Simulation summary

MoAl5 (space group P6_322) by DFT-LDA (remark: doubtful: it includes the strain energy of another functional's geometry) → E_form -0.25 eV/atom
NaAcPb2S4 (space group Cccm) by BEEF-vdW (remark: doubtful: it includes the strain energy of another functional's geometry) → E_form -1.28 eV/atom